ordered Hf0.25Zr0.75Sb0.5P0.5 [P3m1] / PET-OMat-S (machine-learned potential) / K_0: 116 GPa
La2YNi intermetallic [P4mm] / PET-OMat-S (machine-learned potential) / K_0: 37 GPa
Cd2SeS [Cmmm] / DFT (r2SCAN) / K_0: 52 GPa
La3Bi2S [P-3m1] / DFT (PBEsol) / K_0: 62 GPa
LiNbO3-type zinc tin trioxide / hybrid DFT (HSE06) / K_0: 196 GPa
lanthanum gold sulfide (La3AuS6) [P-1] / DFT (PBEsol) / K_0: 57 GPa
MgScCu4 intermetallic [F-43m] / hybrid DFT (HSE06) / K_0: 97 GPa
HfZrIr2W2 [Imm2] / hybrid DFT (HSE06) / K_0: 255 GPa
SrMgAgSn2 intermetallic [I-4m2] / PET-OMAD-S (machine-learned potential) / K_0: 47 GPa
ZrPtPd2 [Cmcm] / DFT (PBEsol) / K_0: 212 GPa
cesium silver chloride (Cs2AgCl) [Cmcm] / DFT (PBEsol) / K_0: 10 GPa
Ba2CaLaTe4 [P2/m] / hybrid DFT (HSE06) / K_0: 39 GPa
MgPt2Ga [Fmmm] / DFT (PBEsol) / K_0: 173 GPa
InSnAu4Sb2Bi4 [Pm] / DFT (PBEsol) / K_0: 75 GPa
SrRhCoSi2 [I-4m2] / DFT (PBEsol) / K_0: 99 GPa
indium gold cobalt antimonide (In2AuCoSb2) [R-3m] / DFT (PBEsol) / K_0: 89 GPa